Simulation summary

With DFT-PBEsol, we obtain for TiV₂CN₂ (space group P3̄m1) a ΔEf of -1.21 eV per atom. With GFN1-xTB (tight binding), we obtain for SnGe₂Si₅ (space group P4̄2m) (uniaxially strained by +1% along [001]) an E(ε) − E(0) of 0.532 meV atom⁻¹ and an applied uniaxial stress (σ > 0 for tension) of 0.717 GPa. Calculations on Cu2CdSnS2Te2 (space group Fmm2) (at 2 GPa) with MACE-MPA-0 (machine-learned potential) yield a lowest ω_opt(Γ) (< 0 if imaginary) of 48.36 cm^-1. With DFT-HSE06, we obtain for FeTiF₆ (space group P1̄) (at the lattice parameters of MnTiF₆) (remark: doubtful) a calculated band-gap energy of 1.57 eV. Calculations on Sr2LaTaO6 (space group R-3) with SevenNet-0 (machine-learned potential) yield a lowest ω_opt(Γ) (< 0 if imaginary) of 75.50 cm^-1. With DFT-HSE06, we obtain for InBr₂I (space group P6₃/mmc) a calculated band-gap energy of 2.24 eV. With MACE-MPA-0+D3(BJ) (machine-learned potential), we obtain for Li₂NaTa₃O₉ (space group P3̄m1) a ΔEf of -2.79 eV per atom. Calculations on Zr₂TiCu (space group P4/mmm) (+3% (100) biaxial strain, out-of-plane dimension fixed) with DFT-HSE06 (remark: without LO-TO splitting) yield a highest phonon wavenumber at q = 0 (without LO–TO splitting) of 219 cm^-1. With PET-OMAD-S (machine-learned potential), we obtain for Ga3AlSb4 (space group P-43m) (at 2 GPa) a direction-averaged lattice contribution to the thermal conductivity at 300 K of 26.81 W/m·K and a directionally averaged lattice thermal conductivity at 300 K without isotope scattering of 27.46 W/m·K. Calculations on Zr3Ga (space group Pmmn) with PET-OMAD-S (machine-learned potential) yield a lowest ω_opt(Γ) (< 0 if imaginary) of 39.83 cm^-1. Calculations on Ag₂InAlS₂Se₂ (space group C2) with DFT-PBEsol yield a directionally averaged hole effective mass (harmonic mean) of 0.388 m_e, an isotropic shear modulus μ (Hill approximation) of 16.31 GPa, an E_VRH of 44.97 GPa, a Poisson's ratio (Voigt–Reuss–Hill average) of 0.379 and a longitudinal wave velocity of the polycrystalline aggregate of 4.066 km/s. Calculations on La2AgAl7 (space group P4mm) with PET-OMAD-S (machine-learned potential) yield a lowest ω_opt(Γ) (< 0 if imaginary) of 58.45 cm^-1. Calculations on BaSeBr (space group Immm) (on the lattice of BaSeI) with DFT-HSE06 yield a calculated band-gap energy of 2.98 eV. Calculations on MgNiO2 (space group P4/mmm) with HSE12s yield a maximum atom-resolved spin moment of 1.807 Bohr magnetons. Calculations on Lu2PbI2 (space group R-3m) with HISS yield a calculated smallest valence-to-conduction band gap at the same k-point of 1.323 eV. With LAK, we obtain for Hf₅Ta₃V₄ (space group I4mm) a calculated band-gap energy of 0.00 eV. Calculations on Ti2MoVN4 (space group P3m1) with DFT-r2SCAN yield a theoretical density of 6.479 g/cm^3, a mean nearest-neighbor separation of 2.115 Å, a unit-cell parameter a of 2.864 Å, a cell length c of 10.77 Å and an avg. NN distance at the Ti site (6 neighbors) of 2.143 Å. With DFT-r2SCAN, we obtain for V₂SiO₅ (space group I4₁/amd) ([001] axis strained by -4.5%, remaining dimensions unchanged) a maximum atom-resolved spin moment of 1.657 Bohr magnetons and an applied uniaxial stress (σ > 0 for tension) of -12.26 GPa. Calculations on YNbN2 (space group P63/mmc) (+4.5% biaxial strain in the (0001) plane, other dimensions held) with DFT-r2SCAN yield an E(ε) − E(0) of 82.10 meV atom⁻¹ and a mean biaxial stress (tension positive) of 21.85 GPa. With DFT-HSE06, we obtain for Sn2SiGeO8 (space group I-4m2) a calculated smallest valence-to-conduction band gap at the same k-point of 3.673 eV. Calculations on zincblende zinc selenide (space group F4̄3m) (uniaxially strained by +4.5% along [110]) with HSEsol yield a calculated band-gap energy of 2.08 eV. Experimentally, unstrained ZnSe (F-43m) has a band gap of 2.6 eV (0 K). With vdW-DF-cx, we obtain for Rb₂InScS₄ (space group P3̄m1) a cell volume per atom of 24.4 Å3/atom. With DFT-PBEsol, we obtain for WVC2 (space group Amm2) a ΘD (elastic) of 667.5 K. With DFT-HSE06, we obtain for SrHfNb₂O₈ (space group C2/m) a calculated band-gap energy of 5.72 eV.